Calculations on the Ac1 La1 S4 (010) surface [Cm] (slab thickness = 5.2 Å) with HSE06 hybrid DFT yield a CBM depth below vacuum of 2.13 eV.
With rev-vdW-DF2, we obtain for the As4 Ca1 Mg5 (11-20) surface [P-3m1] (slab thickness = 8.6 Å) a CBM depth below vacuum of 3.70 eV.